DFT results

An In atom (bonded to 6 O at 2.10 to 2.35 Å) in reduced-density amorphous InGaZnO4 (ρ = 5.53 g cm⁻³) (defect-free, quenched sample 1) was studied in LAK on r2SCAN geometries (remark: such values missed their lab check, which had only other elements; a learned potential made the glass), where its quadrupole coupling C_Q of ¹¹⁵In equals 230 MHz. Within LAK on r2SCAN geometries, an In atom (bonded to 6 O; 3.99 Å from the defect) at an O vacancy (charge 0; the missing O was bonded to 2 In and 2 Ga; nearest metals In at 2.0 Å, In at 2.0 Å, Ga at 2.1 Å, Ga at 2.5 Å and Ga at 3.1 Å) in amorphous In-Ga oxide (In:Ga = 1:5) (remark: such values missed their lab check, which had only other elements; a learned potential made the glass) is found to have a quadrupole coupling C_Q of ¹¹⁵In of -113 MHz. Within HSE06 on r2SCAN geometries, an In atom (with a share of the trapped electrons; neighbours O at 2.07, 2.22, 2.23, 2.36 and 2.42 Å; nearest metal In at 3.01 Å; 2.06 Å from the defect) at an O vacancy (charge 0; the missing O was bonded to 4 In; nearest metals In at 1.7 Å, In at 1.9 Å, In at 2.1 Å, In at 2.6 Å and Zn at 3.2 Å) in non-crystalline In–Ga–Zn oxide with [In]:[Ga]:[Zn] = 5:1:3 (remark: such values missed their lab check, which had only other elements; a learned potential made the glass; it may ionize in a larger cell) is found to have a quadrupole coupling C_Q of ¹¹⁵In of -284 MHz and a field-gradient asymmetry η of 0.86. An In atom (bonded to 6 O; 3.61 Å from the defect) at interstitial H (charge +1; as a hydroxyl; nearest metals Ga at 2.3 Å, Zn at 2.4 Å, Ga at 2.8 Å, In at 3.1 Å and Zn at 3.2 Å) in non-crystalline In–Ga–Zn oxide with [In]:[Ga]:[Zn] = 4:2:3 was studied in HSE06 on r2SCAN geometries (remark: such values missed their lab check, which had only other elements; a learned potential made the glass), where its quadrupole coupling C_Q of ¹¹⁵In equals 132 MHz. An In atom (with a share of the trapped electrons; neighbours O at 2.12, 2.24, 2.31 and 2.32 Å; nearest metal In at 3.04 Å; 1.41 Å from the defect) at an O vacancy (charge 0; the missing O was bonded to 3 In; nearest metals In at 1.4 Å, In at 2.1 Å, In at 2.4 Å, In at 3.3 Å and In at 3.3 Å) in In-Zn-O in the amorphous phase (In:Zn at. ratio 2:1) was studied in r2SCAN (remark: such values missed their lab check, which had only other elements; a learned potential made the glass), where its quadrupole coupling C_Q of ¹¹⁵In equals -217 MHz and its field-gradient asymmetry η equals 0.49. Within HSE06 on r2SCAN geometries, an In atom (bonded to 5 O; 3.66 Å from the defect) at interstitial H (charge -1; as H on metal; nearest metals In at 1.9 Å, In at 1.9 Å, Zn at 3.0 Å, Ga at 3.3 Å and In at 3.4 Å) in amorphous In-Ga-Zn oxide (In:Ga:Zn = 2:2:1) (remark: such values missed their lab check, which had only other elements; a learned potential made the glass; usually not the lowest form at this charge) is found to have a quadrupole coupling C_Q of ¹¹⁵In of -233 MHz. An In atom (bonded to 4 O; 2.75 Å from the defect) at an O vacancy holding two H (charge +2; as one H on metal and a hydroxyl; the missing O was bonded to 4 In; nearest metals In at 1.9 Å, In at 2.2 Å, In at 2.3 Å, In at 2.5 Å and In at 3.7 Å) in amorphous In2O3 was studied in HSE06 on r2SCAN geometries (remark: such values missed their lab check, which had only other elements; a learned potential made the glass; the sign means little, as η is near 1), where its quadrupole coupling C_Q of ¹¹⁵In equals 198 MHz. Within HSE06 on r2SCAN geometries, an In atom (bonded to 5 O; to 6 O without the defect; 2.83 Å from the defect) at interstitial H (charge -1; as H on metal; nearest metals In at 1.9 Å, In at 1.9 Å, In at 2.8 Å, Zn at 3.0 Å and Zn at 3.2 Å) in non-crystalline In–Ga–Zn oxide with [In]:[Ga]:[Zn] = 5:1:6 (remark: such values missed their lab check, which had only other elements; a learned potential made the glass; usually not the lowest form at this charge) is found to have a quadrupole coupling C_Q of ¹¹⁵In of 255 MHz.